First-principles data

r2SCAN run on Y3Rh2IrZn3 [P-62m] finished: elastic constant (C11) = 154 GPa, elastic constant (C12) = 81.6 GPa, elastic constant (C13) = 95.3 GPa, elastic constant (C33) = 151 GPa, elastic constant (C44) = 48.0 GPa
r2SCAN+rVV10 run on MnTeSe4 [C2/m] finished: elastic constant (C46) = -5.9 GPa
r2SCAN run on Zr2PdCu [Amm2] finished: elastic constant (C11) = 200 GPa, elastic constant (C12) = 115 GPa, elastic constant (C13) = 113 GPa, elastic constant (C22) = 165 GPa, elastic constant (C23) = 104 GPa, elastic constant (C33) = 204 GPa
r2SCAN run on ordered ScIn0.75Ga0.25 [P4/mmm] finished: elastic constant (C11) = 101 GPa, elastic constant (C12) = 58.6 GPa, elastic constant (C13) = 58.3 GPa, elastic constant (C33) = 117 GPa, elastic constant (C44) = 62.1 GPa, elastic constant (C66) = 52.5 GPa